Simulation summary

With r2SCAN+rVV10, we obtain for Hf2ZrTiTe8 in C2/m a formation energy of -0.96 eV/atom.

With rev-vdW-DF2, we obtain for Pd3Te in I-4 (remark: doubtful: it includes the strain energy of another functional's geometry) a formation energy of -0.20 eV/atom.

With r2SCAN+rVV10, we obtain for Co5RuGe2Si in Amm2 a formation energy of -0.10 eV/atom.

With HSE, we obtain for BiIn2GaS6 in P2_1/m a formation energy of -0.64 eV/atom.

Calculations on Zr12Mn2CuAu in Cmmm with PET-OMat-S (machine-learned potential) yield a formation energy of -0.10 eV/atom.

Calculations on MgCd2Cl6 in C2/m with SevenNet-l3i5+D3(BJ) (machine-learned potential) yield a formation energy of -1.46 eV/atom.

With r²SCAN, we obtain for BaSrPd2Pb6 in Amm2 a formation energy of -0.52 eV/atom.

Calculations on MgAl3Sc2Cd2 in Immm with LAK (remark: doubtful: it includes the strain energy of another functional's geometry) yield a formation energy of -0.21 eV/atom.

Calculations on RhPt4Al5 in P4/m with optPBE-vdW (remark: doubtful: it includes the strain energy of another functional's geometry) yield a formation energy of -0.93 eV/atom.

Calculations on MgPt8 in I4/mmm with r²SCAN yield a formation energy of -0.30 eV/atom.

With GGA-PBEsol, we obtain for Ru2OsP12 in P1 a formation energy of -0.50 eV/atom.

With GGA-PBEsol, we obtain for Si6CGe5 in C2 a formation energy of 0.10 eV/atom.

With r²SCAN, we obtain for Mg3Y3PdCu2 in P-62m a formation energy of -0.37 eV/atom.

With HSE, we obtain for PdSnSe2 in R-3m (remark: doubtful: it includes the strain energy of another functional's geometry) a formation energy of -0.32 eV/atom.

Calculations on LiAl4InS4Se4 in P-42m with SCAN+rVV10 (remark: doubtful: it includes the strain energy of another functional's geometry) yield a formation energy of -1.12 eV/atom.

With MS-PBEl, we obtain for Nb2MoNi in P4/mmm (remark: doubtful: it includes the strain energy of another functional's geometry) a formation energy of -0.10 eV/atom.

With GGA-PBEsol, we obtain for ordered ScTe0.125Se0.875 in C2/m a formation energy of -1.62 eV/atom.

With r2SCAN+D3(BJ), we obtain for Hf4ZrS5Se5 in Cm a formation energy of -1.72 eV/atom.

With GGA-PBEsol, we obtain for HfTiZr8In2 in C2/m a formation energy of -0.14 eV/atom.

In the lab, BaTiO3 (P4mm) shows a formation enthalpy of -1659.8 kJ/mol (298 K). Calculations on BaTiO3 in C222_1 with r2SCAN+D3(BJ)-ATM yield a formation energy of -3.45 eV/atom.

With r2SCAN+SOC, we obtain for Sc2Zr3C4 in C2/m (remark: doubtful: it includes the strain energy of another functional's geometry) a formation energy of -0.91 eV/atom.

Calculations on Ti4Ru in R-3m with TM (remark: doubtful: it includes the strain energy of another functional's geometry) yield a formation energy of -0.31 eV/atom.

Calculations on Ti6GaC in R-3 with GGA-PBEsol yield a formation energy of -0.37 eV/atom.

Calculations on ordered Ta0.125Nb0.875P in Cmm2 with GGA-PBEsol yield a formation energy of -1.10 eV/atom.